crystal; case; functional; remark; result
clean W(110); "surface W atom (bonded to H and 10 W, and to Si of the adsorbate; level with the adsorbate-free surface's top heavy atom) beside reacted SiHMe3 (split into C3H9Si (on W) and H (on W)), adsorbate coverage of 0.88 per nm²"; r²SCAN ΔSCF on r²SCAN+rVV10 geometries; "its lab check passed, but had no case like this; other products may be lower"; "W 4f7/2 binding energy (referenced to the Fermi level, calibrated to one measured line) 31.12 eV; W 4f7/2 binding energy shift relative to the substrate peak -0.28 eV; W 4f7/2 BE shift from the substrate line (initial-state part only) -0.18 eV; ΔBE_final(W 4f7/2) vs. substrate peak -0.10 eV"
orthorhombic Hf0.5Zr0.5O2 between W(001) electrodes; "W atom (bonded to 2 O at 2.17 to 2.18 Å and 7 W at 2.75 to 3.25 Å; in the electrode's outer plane that the polarization points towards) in a stack"; r²SCAN ΔSCF; "atoms' shifts narrowly missed their lab check; one small model of the interface"; "W 4f7/2 binding energy relative to the Fermi level, calibrated to one measured line 31.19 eV; shift in W 4f binding energy from its average over the electrode's interior tungsten atoms 0.22 eV"